Computed values

- inverse Heusler Mn2CoSi (space group F-43m, No. 216): r²SCAN unscreened Drude plasma frequency ħω_p 2.99 eV, lowest plasmon frequency 21.09 eV, solar absorptivity of the opaque material 50 %, daylight transmittance of a 10 nm film 19 %, mean imaginary part of the interband dielectric function from 800 to 2500 nm 15
- TiPd5Al (space group P4/mmm, No. 123): r²SCAN unscreened Drude plasma frequency ħω_p 3.80 eV, lowest unscreened intraband plasma energy over electric-field directions 3.18 eV, lowest plasmon frequency 9.10 eV, solar absorptivity of the opaque material 41 %, daylight transmittance of a 10 nm film 8 %, width of the photon-energy range with hyperbolic dispersion 0.00 eV
- BaGa2Al2 (space group I4/mmm): r²SCAN unscreened Drude plasma frequency ħω_p 3.80 eV, lowest unscreened intraband plasma energy over electric-field directions 2.44 eV, lowest plasmon frequency 12.32 eV, solar absorptivity of the opaque material 41 %, daylight transmittance of a 10 nm film 13 %, width of the photon-energy range with hyperbolic dispersion 0.03 eV
- Sc2Zn3Al (space group P63/mmc): r²SCAN unscreened Drude plasma frequency ħω_p 3.78 eV, lowest unscreened intraband plasma energy over electric-field directions 3.08 eV, lowest plasmon frequency 13.90 eV, −ε1/ε2 at 633 nm 0.28, solar absorptivity of the opaque material 39 %, daylight transmittance of a 10 nm film 31 %
- MnRhGe (space group Ima2, No. 46): r²SCAN unscreened Drude plasma frequency ħω_p 2.59 eV, lowest unscreened intraband plasma energy over electric-field directions 2.12 eV, lowest plasmon frequency 19.52 eV, solar absorptivity of the opaque material 47 %, daylight transmittance of a 10 nm film 25 %, width of the photon-energy range with hyperbolic dispersion 0.00 eV
- Y2Rh5InGe2 (space group P4/mbm, No. 127): r²SCAN unscreened Drude plasma frequency ħω_p 3.20 eV, lowest unscreened intraband plasma energy over electric-field directions 1.63 eV, lowest plasmon frequency 13.40 eV, −ε1/ε2 at 633 nm 0.01, solar absorptivity of the opaque material 45 %, daylight transmittance of a 10 nm film 28 %
- YPt3P (space group P4mm, No. 99): r²SCAN unscreened Drude plasma frequency ħω_p 4.11 eV, lowest unscreened intraband plasma energy over electric-field directions 3.99 eV, lowest plasmon frequency 15.49 eV, −ε1/ε2 at 633 nm 0.34, solar absorptivity of the opaque material 41 %, daylight transmittance of a 10 nm film 27 %
- Ti3PdAl2C (space group Fd-3m): r²SCAN unscreened Drude plasma frequency ħω_p 1.55 eV, lowest plasmon frequency 17.84 eV, −ε1/ε2 at 633 nm 0.10, solar absorptivity of the opaque material 46 %, daylight transmittance of a 10 nm film 30 %, mean imaginary part of the interband dielectric function from 800 to 2500 nm 41
- Ba3Pd4As4 (space group Pmmm, No. 47): r²SCAN unscreened Drude plasma frequency ħω_p 3.14 eV, lowest unscreened intraband plasma energy over electric-field directions 2.67 eV, lowest plasmon frequency 12.09 eV, solar absorptivity of the opaque material 58 %, daylight transmittance of a 10 nm film 45 %, width of the photon-energy range with hyperbolic dispersion 0.00 eV
- Ti2CoPd (space group P4/mmm, No. 123): r²SCAN unscreened Drude plasma frequency ħω_p 4.06 eV, lowest unscreened intraband plasma energy over electric-field directions 2.45 eV, lowest plasmon frequency 13.55 eV, solar absorptivity of the opaque material 44 %, daylight transmittance of a 10 nm film 32 %, width of the photon-energy range with hyperbolic dispersion 0.00 eV
- Cu3Ge (space group Pm-3m, No. 221): r²SCAN unscreened Drude plasma frequency ħω_p 8.47 eV, lowest plasmon frequency 17.01 eV, −ε1/ε2 at 633 nm 3.5, solar absorptivity of the opaque material 22 %, daylight transmittance of a 10 nm film 50 %, mean imaginary part of the interband dielectric function from 800 to 2500 nm 25
- Co3Ga2Al (space group P4/mmm, No. 123): r²SCAN unscreened Drude plasma frequency ħω_p 4.32 eV, lowest unscreened intraband plasma energy over electric-field directions 3.07 eV, solar absorptivity of the opaque material 48 %, daylight transmittance of a 10 nm film 31 %, mean imaginary part of the interband dielectric function from 800 to 2500 nm 21
- Sc4Rh2PdZn (space group R-3m, No. 166): r²SCAN unscreened Drude plasma frequency ħω_p 4.97 eV, lowest unscreened intraband plasma energy over electric-field directions 4.81 eV, lowest plasmon frequency 12.58 eV, −ε1/ε2 at 633 nm 0.22, solar absorptivity of the opaque material 40 %, daylight transmittance of a 10 nm film 46 %
- Hf2V2C3 (space group C2/m, No. 12): r²SCAN unscreened Drude plasma frequency ħω_p 3.30 eV, lowest unscreened intraband plasma energy over electric-field directions 2.61 eV, lowest plasmon frequency 21.81 eV, −ε1/ε2 at 633 nm 0.01, solar absorptivity of the opaque material 48 %, daylight transmittance of a 10 nm film 30 %
- ScNb2Ru5B2 (space group Cmmm, No. 65): r²SCAN unscreened Drude plasma frequency ħω_p 2.92 eV, lowest unscreened intraband plasma energy over electric-field directions 2.27 eV, lowest plasmon frequency 23.40 eV, solar absorptivity of the opaque material 46 %, daylight transmittance of a 10 nm film 13 %, width of the photon-energy range with hyperbolic dispersion 0.00 eV
- SrScPd2 (space group P4/mmm, No. 123): r²SCAN unscreened Drude plasma frequency ħω_p 4.97 eV, lowest unscreened intraband plasma energy over electric-field directions 4.89 eV, lowest plasmon frequency 10.24 eV, −ε1/ε2 at 633 nm 0.56, solar absorptivity of the opaque material 40 %, daylight transmittance of a 10 nm film 42 %